r²SCAN+rVV10 predicts that CH4 on unpassivated amorphous Al2O3 (coverage 0.90 per nm², intact) (remark: one small patch, and a learned potential made the glass) has a d_min(C_ads···Al_surf), nonbonded of 2.70 angstrom and a largest change in d(C–H) from the free to the adsorbed molecule of 0.010 angstrom.
DFT-r2SCAN predicts that As on O's site in wurtzite ZnO in P63mc (net spin 2 μB at charge +1 and 1 μB at charge 0) (remark: such energies were too low in their lab check) has a vertical photoluminescence energy for electron capture at charge +1 of 0.21 eV, a vertical photoionization energy for electron emission from charge state 0 of 1.22 eV and a vertical photoionisation energy for hole release from charge state +1 of 1.05 eV.
HISS gives Si on Ga's site with added H near the interface of Al2O3 on cation-terminated In0.5Ga0.5As(001) (3.7 Å into the In0.5Ga0.5As from interface 1, the upper cation-terminated (001) face of In0.5Ga0.5As against Al2O3) (remark: one site in one model; includes a wider rearrangement of the stack; not checked against measurements) a binding energy Eb referenced to an isolated H atom, positive for a bound state, with the defect charge unchanged at 0 of 2.37 eV.
DFT-r2SCAN gives calcium- and tin-codoped wurtzite GaN, with 4.17% and 4.17% of cation sites occupied, respectively (stress-free, one quasi-random Ga44Ca2Sn2N48 cell) (remark: the same calculation in r2SCAN+rVV10 missed its lab check) an in-plane optical dielectric constant (perpendicular to c) of 5.52 and an ε∞ parallel to c of 5.68.
LC-ωPBE-D3(BJ)/SMD//B3LYP-D4 gives the aqueous cleavage of the Si-Ge bond of SiH(GeH3)(OH)-GeH3 (a cluster model of SiGe) by OH⁻ with N(CH3)4⁺ (3 further explicit waters, etchant at 1 mol/L, its parts already together, associative path) (remark: this method missed its lab check; ωB97M-V's barriers for Ge and SiGe are far above those from measured etch rates) a ΔG‡(25 °C, largest rise from reactants or any earlier minimum) of 64.3 kJ/mol and a base-10 logarithm of the per-bond Eyring rate in s⁻¹ at 25 °C and a pre-associated etchant concentration of 1 mol L⁻¹ of 1.5.
HSE06 on r²SCAN geometries gives an O atom (bonded to 1 In and 3 Zn at 1.97 to 2.22 Å) in amorphous In-Zn mixed oxide with a molar In-to-Zn ratio of 2:1 (defect-free, quenched sample 4) (remark: such values missed their lab check; a learned potential made the glass; the sign means little, as η is near 1) a ¹⁷O quadrupolar coupling constant C_Q of -1.99 MHz.
HSE06 on r²SCAN geometries gives an O atom (bonded to 2 In, 1 Ga and 1 Zn; 3.00 Å from the defect) at an O vacancy holding two H (charge +2; as one H on metal and a hydroxyl; the missing O was bonded to 1 In, 2 Ga and 1 Zn; nearest metals Ga at 1.7 Å, Zn at 2.0 Å, In at 2.2 Å, Ga at 2.9 Å and In at 3.8 Å) in a-InGaZnO (In:Ga:Zn = 2:1:1) (remark: such values missed their lab check; a learned potential made the glass; the sign means little, as η is near 1) a ¹⁷O quadrupolar coupling constant C_Q of -2.65 MHz.
RPBE//rev-vdW-DF2 gives Al(CH3)2Cl2_ads → Al(CH3)2Cl_ads + Cl_ads on aluminum-terminated Ni2Al3(10-11) a barrier height from the adsorbed reactant to the transition state of 0.27 eV.
DFT-HSE06 gives a calcium–scandium defect pair (Ca_Ga–Sc_Ga) in wurtzite gallium mononitride in #186 (charge +1, spin 1, about Cs symmetry, nucleus: Ga with 4 N at 1.93 to 1.96 Å, 1.96 Å from the atom with the most spin, mean of 2 alike) (remark: the isotropic part lacks core polarization) a smallest-magnitude principal value of the ⁶⁹Ga hyperfine tensor of -48.2 MHz, a ⁶⁹Ga A-tensor eigenvalue of intermediate magnitude of -50.4 MHz and a gallium-69 hyperfine parameter along the principal axis of strongest coupling of -51.6 MHz.
DFT-r2SCAN predicts that yttrium diffusion via vacancies in RhSi (rhodium monosilicide) in #62 (on Rh's site, paired with a vacancy of Rh, axes b < a < c) (remark: this method missed its lab check; may not be converged with the cell's size; an upper bound) has an extrinsic diffusion activation energy (fixed vacancy concentration) of 0.77 eV.
DFT-HSE06 gives an O vacancy near the interface of monoclinic ZrO2 with its (001) face on amorphous SiO2 (5.9 Å into the monoclinic ZrO2 from interface 2, at a site bonded to 3 Zr) (remark: one site in one model) a spin-only total magnetic moment of the supercell, charge state +1 of 1 μ_B, a shortest Zr···Zr separation across the vacancy, charge state +1 of 3.47 angstrom and a largest Hirshfeld atomic magnetic moment, on Zr, in charge state +1 of 0.29 μ_B.
DFT-r2SCAN predicts that a Ga atom (bonded to 5 O; 3.96 Å from the defect) at an O vacancy with one H 4.0 Å away (charge -1; as H on metal; the missing O was bonded to 1 In, 1 Ga and 1 Zn; the metals nearest to the vacant site are Ga at 1.4 Å, In at 1.7 Å, Zn at 2.2 Å, Zn at 3.3 Å and In at 3.5 Å) in InGaZnO4 with an amorphous structure (remark: such values missed their lab check; a learned potential made the glass; metals trap two of the electrons, and in HSE06 such forms are almost never as stable as charge +1) has a NQCC C_Q for Ga-71 of -9.9 MHz and a quadrupolar asymmetry of 0.41.
a mean-field microkinetic model on RPBE//rev-vdW-DF2 (worse than guessing on published processes) gives thermal ALD of Ir on Ir(111) using IrF6 and Zn(C2H5)2 (doses: 10 Pa for 2 s then 100 Pa for 10 s, with 5 s purges) (remark: this model missed its lab check; no growth of Ir, with solid C favoured; that may be false, as this functional puts deposition too far uphill) a net per-cycle Ir growth at 100 °C of 0.00 atoms/nm², a net per-cycle Ir growth at 200 °C of 0.00 atoms/nm² and a net per-cycle Ir growth at 300 °C of 0.00 atoms/nm².
DD-PBE0 gives hydrogen interstitial (H_i) in a-In-Ga-Zn-O with In:Ga:Zn = 2:2:1 (168-atom sample no. 6, Fermi level at the conduction band minimum, against ½H2) (remark: a learned potential made the glass; not checked against measurements) a ΔEf(q = -1) at the lowest-energy site, with q = -1 limited to the hydride of -0.02 eV.
rev-vdW-DF2 predicts that the surface reaction CH3CH(CH3)OH_ads → CH3C(CH3)OH_ads + H_ads on Mo(110) with 4.5 × 10¹⁴ cm⁻² of preadsorbed N(CH3)2 (1.12 nm² cell) (remark: this method missed its lab check on clean surfaces' barriers; the layer rearranges into a higher form than its reference, and a lower one may exist; it binds differently on the clean surface) has a transition-state destabilization relative to the clean surface, both energies referenced to the gas (positive = less stable) of 1.61 eV.
DD-PBE0 on HSE06 geometries gives interstitial Cr in zinc-blende SiGe in F-43m (an ordered alloy, charge +1, spin 5/2, about Td symmetry, nucleus: Si with 4 Ge at 2.39 to 2.47 Å and 1 Cr at 2.51 Å, 2.51 Å from the atom with the most spin, mean of 4 alike) a Voronoi atomic spin population ρ of 0.092 electrons.
harmonic transition-state theory on rev-vdW-DF2 predicts that the reaction Rh(acac)(CO)2* → Rh(acac)(CO)* + CO* on Rh(211) precovered with 1.7 acac per nm² (1.78 nm² cell, acac: acetylacetonate) (remark: this method missed its lab check on clean surfaces' barriers; any barrier to entering the layer is left out; may be too fast, as any rise to the separated fragments isn't counted) has a log10 of the unblocked reaction probability per gas-surface encounter at 300 °C (no blocking by the layer) of 0.0.
HSE06 on r²SCAN geometries predicts that an In atom (bonded to 6 O at 2.12 to 2.42 Å) in amorphous In2O3 (defect-free, quenched sample 6) (remark: such values missed their lab check, which had only other elements; a learned potential made the glass) has a ¹¹⁵In C_Q of 162 MHz.
DFT-HSE06 predicts that a tungsten dopant on an aluminum site in 2H-aluminium nitride (charge +1, spin 1, about C3v symmetry, nucleus: W with 5 N at 1.97 to 2.72 Å, part of the defect and with the most spin) (remark: transition-metal guests' couplings missed their lab check; the orbital term is left out, and may be large; the isotropic part lacks core polarization; in a test radical the isotropic part was over 25% off the all-electron value) has a dipolar hyperfine constant T(¹⁸³W) (A∥ = A_iso + 2T) of 10.7 MHz.
DFT-r2SCAN gives an In atom (bonded to 5 O; 3.84 Å from the defect) at interstitial H (charge -1; as H on metal; nearest metals Ga at 1.5 Å, Ga at 2.4 Å, Ga at 2.8 Å, Ga at 3.1 Å and Ga at 3.3 Å) in amorphous In-Ga-Zn oxide (In:Ga:Zn = 2:3:1) (remark: such values missed their lab check, which had only other elements; a learned potential made the glass; usually not the lowest form at this charge; includes a lasting rearrangement of the glass) a ¹¹⁵In C_Q of 235 MHz and a quadrupolar asymmetry of 0.58.
TASK on r²SCAN+rVV10 geometries predicts that (0001)-oriented wurtzite-type Al0.86Sc0.14N between N-terminated WN(0001) electrodes at zero bias (8 cation planes thick, ordered alloy with zigzag chains of the rarer cation, NiAs-type WN strained to fit the film, abrupt single-domain model) (remark: the same calculation in r2SCAN+rVV10 missed its lab check; an electrode reconstructed; includes any change in the interface's bonding) has a Φn(P away from electrode) − Φn(P toward electrode) of -0.38 eV.
DD-r²SCAN predicts that substitutional magnesium in C (carbon) in #227 (net spin 3 μB at charge +1 and 2 μB at charge 0) (remark: such values missed their lab check) has a vertical photoluminescence energy for electron capture at charge +1 of 3.96 eV, a vertical photoionization energy for electron emission from charge state 0 of 4.30 eV, a vertical emission energy for radiative hole capture at charge state 0 of 1.29 eV and a vertical photoionisation energy for hole release from charge state +1 of 1.63 eV.
PBE0-D3(BJ)//ωB97X-D3(BJ) predicts that the gas-phase dissociative ionization e⁻ + Y(OH)(OiPr)2 → Y(OH)(OiPr)⁺ + OiPr + 2 e⁻ (remark: not checked against measurements) has a thermochemical threshold at 0 K of 10.07 eV.
DFT (LDA) predicts that La/Li-substituted BaTiO3 in the perovskite structure (1 Ba-site La and 1 Ba-site Li per 8 f.u.) (lowest arrangement found, stress-free, space group P4mm, pseudocubic axes a ≤ b ≤ c, single domain at 0 K and fixed strain) (remark: the same calculation in r2SCAN+rVV10 missed its lab check; functionals disagree over twofold along one direction; the cell is polar, so this may be a frozen ferroelectric's response) has an isotropic average of the static dielectric tensor of 285, a static dielectric constant along a of 407, a static dielectric constant along b of 407 and a static relative permittivity along the c axis of 40.5.
DFT-HSE06 predicts that V_O near the HfO2/InP(001) interface (In-terminated InP) (2.1 Å into the amorphous HfO2 from interface 1, the upper cation-terminated (001) face of InP against HfO2, at a site bonded to 3 Hf) (remark: one site in one model; a metastable level; includes a wider rearrangement of the stack; the carrier is trapped on other atoms nearby; not converged with the cell's size; this method missed its lab check) has an ε(+1/0) − E_VBM, InP of 0.69 eV, a conduction band minimum of InP minus the (+1/0) charge transition level of 0.63 eV, a (+1/0) charge transition level above the a-HfO2 VBM of 2.41 eV and a depth of the (+1/0) defect level below the conduction band edge of amorphous HfO2 of 3.14 eV.
DFT-r2SCAN predicts that C on Si's site near the interface of SiO2 on the polar faces of 4H-SiC (3.8 Å into the 4H-SiC from interface 2, the C face, (000-1), of 4H-SiC against SiO2) (remark: one site in one model; one charge is only metastable; its depth differs with its charge; the same calculation in HSE06 missed its lab check) has an E(+1/0) − EV in terms of the 4H-SiC valence band edge of -0.47 eV.
r²SCAN+rVV10 predicts that the reaction SiH2(NHtBu)2 → SiH2(NHtBu)* + NHtBu* (dissociative adsorption) on bare TiN(100) (1.16 nm² cell) (remark: its electronic state is in doubt) has a zero-point energy correction to the adsorption energy before reaction of 0.06 eV and a zero-point energy correction to the reaction energy from the separated reactants to the product of 0.01 eV.
transition-state theory with Eckart tunneling on ωB97M-V//ωB97X-D3(BJ) gives the gas-phase ligand exchange MoCp2Cl2 + SiH3N(CH3)2 → Mo(N(CH3)2)Cp2Cl + SiH3Cl (remark: not checked against measurements; part of the path wasn't followed, so the barrier may be higher) a log10 of the fraction of collisions leading to reaction at 100 °C (high-pressure limit) of -27.1, a log10 of the fraction of collisions leading to reaction at 200 °C (high-pressure limit) of -23.1, a log10 of the fraction of collisions leading to reaction at 300 °C (high-pressure limit) of -20.4 and a log10 of the fraction of collisions leading to reaction at 400 °C (high-pressure limit) of -18.5.
rev-vdW-DF2 predicts that the band of the O-H stretch of weakly hydrogen-bonded OH bonded to Si (the 3rd highest in wavenumber of 3 such; one mode per cell) at the reacting site after the step Zr-O-H* + HfCl4 → Zr-O-HfCl3* + HCl (earlier: ZrCl4 binds at O-H and loses Cl as HCl, then H2O replaces the grafted group's Cl with OH, releasing HCl (three times)) on α-cristobalite SiO2(101) with a single-silanol density of 4.9 nm⁻² (1.6 nm² cell) (remark: not checked against measurements; the product may have lower forms) has an out-of-plane IR intensity per cell of 180 km/mol.
harmonic transition-state theory on rev-vdW-DF2 predicts that Mo(NH2)(CO)5_ads → Mo(NH2)(CO)4_ads + CO_ads on Mo2N(001) (β phase, Mo/N surface termination) (remark: this method missed its lab check on barriers; a ligand is bound by another atom than usual; only an estimate, as no saddle converged) has a log10(k_rev/s⁻¹) at 300 °C, per site at unit coverages of -4.3.
DFT-HSE06 predicts that a V_N–S pair near the Si3N4/GaN heterointerface on the polar faces (1.2 Å into the amorphous Si3N4 from interface 1, the Ga face, (0001), of GaN against Si3N4) (remark: one site in one model; not checked against measurements) has a binding energy Eb referenced to an isolated S atom, positive for a bound state, with the defect charge unchanged at +1 of 5.37 eV, an energy released on binding a free S atom when EF lies at the top of the GaN valence band of 3.65 eV, a S binding energy Eb (free-atom reference, positive if bound, EF at GaN midgap) of 5.37 eV and a S binding energy Eb (free-atom reference, positive if bound, EF at the GaN CBM) of 4.55 eV.
a collision-limit estimate on ωB97M-V//PBE0-D3(BJ) predicts that the gas-phase reaction Ge(Me-amd)2 → Ge(Me-amd) + Me-amd (Me-amd: N,N'-dimethylacetamidinato) (remark: not checked against measurements) has a log10 of an upper bound on the high-pressure rate constant in s⁻¹ at 400 °C of -2.7.